When the Ca_Hf–W_Hf pair in monoclinic HfO₂ is calculated with HSE06 hybrid DFT (remark: shallow levels aren't counted), the lowest stable charge state is -3 e.